Formula	Space group	Case	Functional	Remark	Result
H-covered Si(001)-2×1	-	loss peak (mostly the Ge-H stretch of GeH2 bonded to two Si; the lower in wavenumber of 2 such) in the infrared difference spectrum (after less before, reacting groups only, field normal to the surface, 20 cm-1 line width) of the step H* + H* → H2(g) (with both atoms from the first of two neighbouring top atoms that aren't dimerised (SiH-H and GeH-H); each site atom also has an outer H), 2.4 nm² cell	r2SCAN+rVV10	the product may have lower forms	harmonic frequency 2085 cm-1
monoclinic HfO2	P21/c	C on Hf's site, neutral, C relaxed off the site, like an interstitial beside a vacancy, 1e20 defects/cm³	HSE06 (partly with r2SCAN force constants) + T-matrix and Boltzmann transport	the same calculation in r2SCAN missed its lab check; the host's anharmonic force constants fit less well than usual	average defect scattering rate of 1.5 THz phonons from the force-constant difference alone 16 ns⁻¹; average defect scattering rate of 2 THz phonons from the force-constant difference alone 63 ns⁻¹; average defect scattering rate of 3 THz phonons from the force-constant difference alone 120 ns⁻¹; average defect scattering rate of 4 THz phonons from the force-constant difference alone 110 ns⁻¹; average defect scattering rate of 6 THz phonons from the force-constant difference alone 140 ns⁻¹; average defect scattering rate of 8 THz phonons from the force-constant difference alone 140 ns⁻¹
initially bare amorphous InGaZnO4, after replacing 6.0 O per nm² by 2 Cl each	-	1.16 nm² cell	r2SCAN+rVV10	a rebuilt layer, which a real surface needn't reach; one patch of a glass that a learned potential made	valence band maximum of the slab's upper half relative to vacuum -8.14 eV; E_CBM − E_vac for the slab's top half -5.31 eV
fluorinated α-Al2O3(0001), with 10.2 F per nm²	-	reaction Al* + F* + SiI4(g) → AlI* + SiFI3(g) at a top Al atom (originally bonded to 3 F and 3 O), in a rebuilt form of the surface, 1.37 nm² cell	ωB97M-V//r2SCAN+rVV10	not checked against measurements; the starting site has a lower form; the surface has many rebuilt forms, and lower ones may exist	reaction energy of the ligand's uptake -0.38 eV
bare (100) face of TiN	-	surface Ti atom (bonded to H and 5 N; 0.1 Å above the adsorbate-free surface's top heavy atom) beside reacted HCl (split into Cl (on Ti) and H (on Ti)), adsorbate coverage of 0.86 per nm²	PBEsol ΔSCF on r2SCAN+rVV10 geometries	its lab check passed, but had no case like this; other products may be lower	Ti 2p3/2 core-level shift with respect to the substrate line 0.14 eV
amorphous SiO2 with a methylated surface, used as a model of SiOCH, having 2.8 Si-CH3 and 1.4 OH per square nanometer	-	reaction O-H* + RuCpEt(CO)2 → O-Ru(C5H5)(CO)2* + C2H6 (RuCpEt(CO)2 = dicarbonyl(cyclopentadienyl)(ethyl)ruthenium) at a full inhibitor layer of acetic acid (bound by AcOH + OH* → C2H3O2* + H2O; 0.7 per nm²), 1.45 nm² supercell, gas pressure 10 Pa	transition-state theory on r2SCAN+rVV10	not checked against measurements; one patch of a glass that a learned potential made; the slab may have a lower form; with estimated vibrations	lg(A/s⁻¹) for the forward reaction of the adsorbed reactant, T = 250 °C 12.7; log10 of the first-order rate constant for reaction of the adsorbed species, in s⁻¹, at 250 °C -8.9
Al8Mo3	C2/m	Mo_Al-V_Al pair, β = 101°	GGA-PBEsol	the same calculation in r2SCAN missed its lab check on diffusion in compounds	effective energy of formation of the defect at 300 °C, stoichiometric crystal 2.65 eV
Ru(0001), with a quarter layer of O in hcp hollows (2×2)	-	surface Ru atom (bonded to 9 Ru, and to Cl of the adsorbate; 1.2 Å below the adsorbate-free surface's top heavy atom; one of 2 alike) beside the adsorbed product of the step TiCl4 → TiCl3* + Cl*, coverage 0.99 per nm²	PBEsol ΔSCF on r2SCAN+rVV10 geometries	its lab check passed, but had no case like this; the product may have lower forms	Ru 3d5/2 core-level binding energy relative to EF (calibrated against one experimental peak) 279.67 eV; Ru 3d5/2 core-level shift with respect to the substrate line -0.32 eV
reaction Ti(CH3NCH2)(N(CH3)2)2(Cp)* → Ti(N(CH3)2)2(Cp)* + CH3NCH2* on Si-terminated C54-TiSi2(111)	-	-	optB88-vdW//rev-vdW-DF2	the same calculation in rev-vdW-DF2 missed its lab check	activation energy from the adsorbed reactant 1.59 eV
S at the Σ19 (116)[1-10] symmetric tilt grain boundary in bcc Mo	-	1.63 solute atoms per nm²	r²SCAN	this method missed its lab check	segregation energy at the most stable site, relative to the most stable site in bulk Mo (negative = bound) -3.31 eV
α-gallium(III) nitride	-	Ga-site Fe paired with a N vacancy defect, charge 0, spin 2, about Cs symmetry, nucleus: Ga with 4 N at 1.92 to 1.96 Å, 3.16 Å from the atom with the most spin, mean of 4 alike	r2SCAN on HSE06 geometries	the isotropic part lacks core polarization; in a test radical the isotropic part was over 25% off the all-electron value	⁶⁹Ga isotropic hyperfine coupling 10.3 MHz; Ga-69 dipolar hyperfine constant A_dip (A∥ = A_iso + 2A_dip) 0.97 MHz
wurtzite ZnO	P63mc	As on Zn's site, charge +2, spin 1/2, about C3v symmetry, nucleus: O with 1 As at 1.79 Å and 3 Zn at 2.16 Å, 1.79 Å from the atom with the most spin	HSE	this charge is never the stable one	¹⁷O isotropic hyperfine coupling constant -77.8 MHz; anisotropic ¹⁷O hyperfine coupling constant b (A∥ = a + 2b) -11.4 MHz; oxygen-17 quadrupole coupling constant (QCC) -6.30 MHz; ηQ 0.00; ∫(ρ↑ − ρ↓) dV over the atom's Voronoi cell 0.064 electrons; s-orbital spin population in the atom's PAW sphere 0.009 electrons
monolayer MoS2, after adsorbing 2.9 H per nm²	-	1.40 nm² cell	HSE06//r2SCAN+rVV10	-	slab VBM vs. vacuum -4.43 eV; CBM of the slab vs. vacuum -4.05 eV
amorphous Si3N4 functionalized with fluorine at 4.3 atoms/nm² and NH at 4.3 groups/nm²	-	reaction F* + aniline → NHPh* + HF, 1.16 nm² supercell, gas pressure 10 Pa	transition-state theory on ωB97M-V//r2SCAN+rVV10	r2SCAN+rVV10 missed its lab check on sticking probabilities; its edge-sharing tetrahedra may be unusually reactive; one patch of a glass that a learned potential made; the slab has a lower form; with estimated vibrations	log10 of the first-order rate constant for reaction of the adsorbed species, in s⁻¹, at 250 °C -1.9
fragmentation of surface-bound COOH into surface-bound CO and OH on the (001) face of beta-Mo2N terminated by molybdenum and nitrogen	-	-	rev-vdW-DF2	not checked against measurements	energy change of the surface reaction, each species adsorbed on its own -0.67 eV
Ge dangling bond with mixed back-bonding (two Si, one Ge) near SiO2-covered relaxed Si0.25Ge0.75(001)	-	1.4 Å into the Si0.25Ge0.75 from interface 1, total charge 0, reaction: Ge• + HF → Ge-F + H	LC-ωPBE	one path at one site in one model; the released atom ends up bonded, not free; not checked against measurements	Ea,fwd 1.85 eV
gas-phase dissociative ionization e⁻ + ZrF4(NCMe) → ZrF3(NCMe)⁺ + F + 2 e⁻	-	NCMe: acetonitrile	r2SCAN-D4//ωB97X-D3(BJ)	not checked against measurements	thermochemical onset at 0 K 12.23 eV
splitting of chemisorbed SiI2CH2CHCH2 into adsorbed SiICH2CHCH2 and an iodine adatom on Si-terminated NiSi2(111)	-	-	rev-vdW-DF2	this method missed its lab check	activation energy from the adsorbed reactant 0.44 eV
clean NiSi(010) (Pnma setting, b the shortest axis)	-	O atom (in C5MoO5; bonded to C; one of 5 alike) of reacted Mo(CO)6 (split into C5MoO5 (on Ni and Si) and CO (on Ni)), adsorbate coverage of 0.89 per nm²	r2SCAN ΔSCF on r2SCAN+rVV10 geometries	not checked against measurements; the thin slab distorts; the surface is metastable, as it has a lower form; other products may be lower; a charge-transfer final state, so the main line may lie higher	O 1s XPS chemical shift (work function of the adsorbate-free surface added) from O bound to C in gas-phase molybdenum hexacarbonyl -2.28 eV; final-state (screening) part of the O 1s shift (relative to O bonded to C in gaseous hexacarbonylmolybdenum, after adding the adsorbate-free surface's work function) -2.17 eV
electron attachment to an isolated TiCl(OH)3 molecule with dissociation into neutral TiCl(OH)2 and the OH⁻ anion	-	-	ωB97M-V//ωB97X-D3(BJ)	not checked against measurements	thermochemical onset at 0 K 2.57 eV
La,Ce-codoped polar orthorhombic (Pca2_1) ZrO2 with La on 12.5% and Ce on 6.25% of the cation sites and compensating vacancies on 3.12% of the O sites	-	cell and ions relaxed to zero stress, single Zr26La4Ce2O62 SQS cell	r2SCAN+rVV10	the polar phase is strongly distorted	effective coordination number of lanthanum 7.2; mean interatomic distance from La to its bonded neighbors 2.427 angstrom; effective coordination number of zirconium 6.5; mean interatomic distance from Zr to its bonded neighbors 2.145 angstrom; effective coordination number of cerium 7.5; mean interatomic distance from Ce to its bonded neighbors 2.327 angstrom
isolated system of one neutral carbon atom and one neutral gallium atom	-	lowest-energy state found, with respect to the isolated atoms	scalar-relativistic PBE0	not checked against measurements	two-body interaction energy at 1.5 Å separation -0.125 eV; two-body interaction energy at 1.6 Å separation -1.625 eV
a-In–Ga–Zn–O with cation ratio In:Ga:Zn = 10:1:1	-	O atom (bonded to 4 In; 3.96 Å from the defect) at an O vacancy holding one H (charge -1; as H on metal; the missing O was bonded to 3 In; nearest metals In at 2.1 Å, In at 2.1 Å, In at 3.1 Å, In at 3.6 Å and Ga at 3.7 Å)	LAK on r2SCAN geometries	such values missed their lab check; a learned potential made the glass; it may ionize in a larger cell; metals trap two of the electrons, and in HSE06 such forms are almost never as stable as charge +1; includes a lasting rearrangement of the glass	¹⁷O quadrupole coupling C_Q (eQV_zz/h) 1.51 MHz